Within LDA, a (10-10)-oriented surface of Sc3Rh2In3 (space group P-62m) (t_film = 12.8 Å) (remark: doubtful: it includes the strain energy of another functional's geometry) is found to have a specific surface energy of 1.8 J/m2.
Within PET-OMat-S (machine-learned potential), a (100)-oriented surface of Au8Ag3 (space group C2/m) (t_film = 13.2 Å) is found to have a specific surface energy of 0.9 J/m2.
Within PBEsol, a (11-20)-oriented surface of MgPbSSe (space group P-6m2) (t_film = 4.0 Å) is found to have a specific surface energy of 0.2 J/m2.
Within PET-OMat-S (machine-learned potential), the (010) surface of Cu2CdSiS3Se (space group Cm) (15.5 Å film) is found to have a specific surface energy of 0.4 J/m2.
Within HSE06, a (010)-oriented surface of PtNi3 (space group C2/m) (t_film = 3.9 Å) (remark: doubtful: it includes the strain energy of another functional's geometry) is found to have a specific surface energy of 1.9 J/m2.
Within HSE06, a (100)-oriented surface of YTi2Ga2 (space group I4/mmm) (t_film = 6.0 Å) (remark: doubtful: it includes the strain energy of another functional's geometry) is found to have a specific surface energy of 1.7 J/m2.
Within HISS, a (001)-oriented surface of Sr2Pt2Al3 (space group C2/m) (t_film = 12.9 Å) (remark: doubtful: it includes the strain energy of another functional's geometry) is found to have a specific surface energy of 1.1 J/m2.
The (100) surface of In2GaP2Sb (space group I-4m2) (10.5 Å film) was studied in r2SCAN+rVV10, where its specific surface energy equals 0.7 J/m2.
A (110)-oriented surface of full-Heusler ZrNi2In (t_film = 6.6 Å) was studied in vdW-DF-C09 (remark: doubtful: it includes the strain energy of another functional's geometry), where its specific surface energy equals 2.0 J/m2.
A (11-20)-oriented surface of Mo2GaC (space group R3m) (t_film = 7.5 Å) was studied in HSE06 (remark: doubtful: it includes the strain energy of another functional's geometry), where its specific surface energy equals 2.4 J/m2.
A (101)-oriented surface of Pt5PdCu4 (space group P4/mmm) (t_film = 10.8 Å) was studied in MACE-MPA-0 (machine-learned potential), where its specific surface energy equals 1.8 J/m2.
Within HSE06, a (10-10)-oriented surface of MgHfSn2 (space group R-3m) (t_film = 4.8 Å) (remark: doubtful: it includes the strain energy of another functional's geometry) is found to have a specific surface energy of 0.8 J/m2.
A (101)-oriented surface of Pu2Pd2In (space group P4/mbm) (t_film = 5.2 Å) was studied in PBEsol (remark: not the ground state), where its specific surface energy equals 1.3 J/m2.
Within vdW-DF3-opt2, the (100) surface of Zr2AgAl2 (space group P4/mbm) (9.9 Å film) (remark: doubtful: it includes the strain energy of another functional's geometry) is found to have a specific surface energy of 2.0 J/m2.
Within HISS, a (100)-oriented surface of RhCo2Pt (space group I-4m2) (t_film = 7.4 Å) (remark: doubtful: it includes the strain energy of another functional's geometry) is found to have a specific surface energy of 1.5 J/m2.
Within SevenNet-l3i5 (machine-learned potential), the (100) surface of Mg3ZnO4 (space group Imm2) (7.0 Å film) is found to have a specific surface energy of 1.1 J/m2.
The (010) surface of Ga2Al2NP3 (space group Cm) (7.3 Å film) was studied in HSE06, where its specific surface energy equals 0.7 J/m2.
A (010)-oriented surface of CdHg2S3 (space group Cc) (t_film = 12.4 Å) was studied in r2SCAN+D3(BJ)+SOC (remark: doubtful: it includes the strain energy of another functional's geometry), where its specific surface energy equals 0.5 J/m2.
Within HISS, a (010)-oriented surface of K2AgVS4 (space group Fddd) (t_film = 16.1 Å) (remark: doubtful: it includes the strain energy of another functional's geometry) is found to have a specific surface energy of 0.2 J/m2.
Within r²SCAN, a (100)-oriented surface of HfTi2Si2 (space group P4/mbm) (t_film = 6.9 Å) is found to have a specific surface energy of 2.5 J/m2.
Within mBEEF, a (100)-oriented surface of ordered InAs0.5Sb0.5 (space group P4/nmm) (t_film = 11.3 Å) (remark: doubtful: it includes the strain energy of another functional's geometry) is found to have a specific surface energy of 0.3 J/m2.
Within SevenNet-0 (machine-learned potential), a (110)-oriented surface of CoPd2 (space group Immm) (t_film = 10.9 Å) is found to have a specific surface energy of 1.4 J/m2.
A (100)-oriented surface of tetragonal Na3SbS4 (t_film = 10.6 Å) was studied in r2SCAN+D3(BJ)-ATM, where its specific surface energy equals 0.4 J/m2.
A (010)-oriented surface of Sc5HfN6 (space group C2/m) (t_film = 14.2 Å) was studied in HSE06 (remark: doubtful: it includes the strain energy of another functional's geometry), where its specific surface energy equals 2.9 J/m2.
The (10-10) surface of LaYO2 (space group R-3m) (11.0 Å film) was studied in HSE12s (remark: doubtful: it includes the strain energy of another functional's geometry), where its specific surface energy equals 0.8 J/m2.
Within r²SCAN, the (110) surface of B2 VRu (space group Pm-3m) (6.3 Å film) is found to have a specific surface energy of 2.5 J/m2.
A (0001)-oriented surface of Ru2Rh (space group P-3m1) (t_film = 12.8 Å) was studied in OFR2 (remark: doubtful: it includes the strain energy of another functional's geometry), where its specific surface energy equals 2.2 J/m2.
In the lab, Sn (I41/amd) shows a mean surface energy of 0.68 J/m² (at the melting point). Within r²SCAN, a (101)-oriented surface of bct Sn (space group I4/mmm) (t_film = 7.7 Å) is found to have a specific surface energy of 0.3 J/m2.
Within MACE-MPA-0 (machine-learned potential), a (110)-oriented surface of MgY2Te4 (space group C2/m) (t_film = 12.2 Å) is found to have a specific surface energy of 0.4 J/m2.
Within r²SCAN, a (10-10)-oriented surface of RhNiP (space group P-62m) (t_film = 20.4 Å) is found to have a specific surface energy of 1.7 J/m2.
Within r2SCAN+rVV10, a (100)-oriented surface of K2PtSb2 (space group Cmcm) (t_film = 6.9 Å) is found to have a specific surface energy of 0.2 J/m2.
A (010)-oriented surface of ordered TiTa0.5Nb1.5 (space group P-1) (t_film = 10.7 Å) was studied in HSE06 (remark: doubtful: it includes the strain energy of another functional's geometry), where its specific surface energy equals 2.4 J/m2.